Calculated properties

Within DFT (r2SCAN), Al4CuAu in Cccm is found to have a DOS near EF (about ±0.4 eV) of 0.332 states/eV per atom.
Within DFT-PBEsol, SrCaIr3O8 in R3m (remark: doubtful: the average over energy may be far from the value at the Fermi level itself, and can even change the other way) is found to have a DOS near EF (about ±0.4 eV) of 0.470 states/eV per atom.
Within DFT-PBE, nickel(II) sulfide in Cmc21 is found to have a DOS near EF (about ±0.4 eV) of 0.991 states/eV per atom.
Within PBE+D3(BJ), NbSSe in P3m1 (constrained to the MoSSe lattice) (remark: doubtful) is found to have a DOS near EF (about ±0.4 eV) of 0.740 states/eV per atom.
Within DFT-PBE, ReMoW2Te8 in Pm (under biaxial strain of +1.6% in the (001) plane) is found to have a DOS near EF (about ±0.4 eV) of 0.415 states/eV per atom.
VMo2N3 in P-6m2 (on the lattice of TiMo2N3) was studied in DFT-PBEsol, where its DOS near EF (about ±0.4 eV) equals 0.514 states/eV per atom.
VWO4 in Pmn21 (under biaxial strain of -1.5% in the (010) plane) was studied in rSCAN, where its DOS near EF (about ±0.4 eV) equals 0.328 states/eV per atom, its spin polarization ratio near the Fermi energy equals 43.53 % and its largest on-site spin moment equals 1.611 μ_B.
Within DFT-PBEsol, Si8C3Ge5 in Pm is found to have a DOS near EF (about ±0.4 eV) of 0.161 states/eV per atom.
Within DFT-PBEsol, Nb5TaN6 in Imm2 (-2% [001] uniaxial strain) is found to have a DOS near EF (about ±0.4 eV) of 0.137 states/eV per atom, a strain energy of 7.085 meV per atom and a uniaxial tensile stress (negative in compression) of -10.64 GPa.
Within PBE+D3(BJ), ReMo3S8 in Pmm2 (biaxially strained by -3% in the (010) plane, cell otherwise fixed) is found to have a DOS near EF (about ±0.4 eV) of 0.221 states/eV per atom, a strain energy of 24.91 meV per atom and a direction-averaged in-plane stress σip (positive for tension) of -8.318 GPa.
Pb4Zn4CoSc2 in Pmm2 (constrained to the Y2CoZn4Pb4 lattice) was studied in DFT-PBE, where its DOS near EF (about ±0.4 eV) equals 0.560 states/eV per atom.
V2Pt2SSe7 in P3m1 was studied in optB86b-vdW, where its DOS near EF (about ±0.4 eV) equals 0.516 states/eV per atom, its spin polarization ratio near the Fermi energy equals 67.33 % and its largest on-site spin moment equals 1.398 μ_B.
cobalt digermanide in Cmce was studied in DFT (r2SCAN), where its DOS near EF (about ±0.4 eV) equals 0.372 states/eV per atom.
Within AM05, W2B in Pbcn is found to have a DOS near EF (about ±0.4 eV) of 0.402 states/eV per atom.
PdWSi in Pnma was studied in RPBE, where its DOS near EF (about ±0.4 eV) equals 0.513 states/eV per atom.
Si7C4Ge3 in R3m (3 GPa) was studied in DFT-PBEsol, where its DOS near EF (about ±0.4 eV) equals 0.237 states/eV per atom.
Within DFT-PBE, Pb4Hg3InNa8 in P-6m2 (under biaxial strain of +1.5% in the (0001) plane) is found to have a DOS near EF (about ±0.4 eV) of 0.316 states/eV per atom, a strain energy of 2.614 meV per atom and a direction-averaged in-plane stress σip (positive for tension) of 0.854 GPa.
Co in Fm-3m (no spin) was studied in DFT-PBEsol, where its DOS near EF (about ±0.4 eV) equals 2.125 states/eV per atom.
pentaniobium trisilicide in I4/mcm was studied in LDA (VWN), where its DOS near EF (about ±0.4 eV) equals 0.435 states/eV per atom.
Within DFT-PBEsol, NbTa5C6 in P-3m1 is found to have a DOS near EF (about ±0.4 eV) of 0.320 states/eV per atom.
Co2Mg9Ca in P6/mmm (+0.8% [1-100] uniaxial strain) was studied in DFT-PBEsol, where its DOS near EF (about ±0.4 eV) equals 0.717 states/eV per atom, its strain energy equals 0.181 meV per atom and its uniaxial tensile stress (negative in compression) equals 0.282 GPa.
Within LDA (VWN), B2 AuMn is found to have a DOS near EF (about ±0.4 eV) of 0.639 states/eV per atom and a largest on-site spin moment of 3.776 μ_B. Measurements on AuMn (distorted CsCl type, P4/mmm) find an ordered moment of 3.5 μB (for Mn).
Within DFT-PBE, Co3NiSiGe in Pm (+3% biaxial strain in the (010) plane) is found to have a DOS near EF (about ±0.4 eV) of 0.889 states/eV per atom, a spin polarization ratio near the Fermi energy of -31.14 %, a largest on-site spin moment of 0.806 μ_B, a strain energy of 16.60 meV per atom and a direction-averaged in-plane stress σip (positive for tension) of 7.387 GPa.
Co6YGe6 in P6/mmm was studied in DFT (LDA), where its DOS near EF (about ±0.4 eV) equals 0.644 states/eV per atom.